Simulation summary

* V6Au (10-10) surface (R-3, no. 148), 16.1 Å thick: AM05 electron work function 3.87 eV
* Ti6SnSb2, (10-10) film, about 12 Å thick (on the ordered crystal's own axes), with Ta for the outermost Ti: GGA-PBEsol electron work function 4.20 eV
* Ag3Cu, slab cut parallel to the (0001) plane, approx. thickness 9 Å, Mg instead of the outermost Ag: GGA-PBEsol electron work function 4.17 eV
* Pd3Au4 (010) surface (Immm, no. 71), 7.9 Å thick: GGA-PBEsol electron work function 5.32 eV
* Ni5AlSe2 (I4/mmm), sheet, 1 layer: DFT-LDA electron work function 4.71 eV
* CoPdNi2 (11-20) surface (P-6m2, no. 187), 7.7 Å thick: r²SCAN electron work function 4.45 eV
* SnTe3 (001) surface (P4/nmm, no. 129), 12.9 Å thick: r²SCAN electron work function 5.12 eV
* GdPdBi, slab cut parallel to the (110) plane, approx. thickness 12 Å, La instead of the outermost Gd: r²SCAN electron work function 3.17 eV
* NbRhNi (010) surface (Amm2, no. 38), 7.2 Å thick: GGA-PBEsol electron work function 4.42 eV
* RhPd4Ni4 (110) surface (I4/mmm, no. 139), 11.2 Å thick: HSE12 (remark: doubtful: the cells may be in different spin or electronic states, so their differences needn't come from the stated change) electron work function 4.47 eV
* CaCu9Cd2, slab cut parallel to the (100) plane, approx. thickness 8 Å, Ag instead of the outermost Cd: DFT-LDA electron work function 4.55 eV
* Ba5Mg (110) surface (P4/mmm, no. 123), 12.3 Å thick: GGA-PBEsol electron work function 2.46 eV
* Ti2Fe (100) surface (I4/mmm, no. 139), 8.9 Å thick: r²SCAN (remark: doubtful) electron work function 3.75 eV
* PtTe, (101) film, about 14 Å thick, with O for the outermost Te: GGA-PBEsol electron work function 5.39 eV
* BaY2Ag3, slab cut parallel to the (110) plane, ~8 Å thick, indexed on the ordered crystal's axes, outermost Ba replaced by Eu: HSE electron work function 3.02 eV
* ScW (110) surface (P4/nmm, no. 129), 9.1 Å thick: HISS electron work function 3.97 eV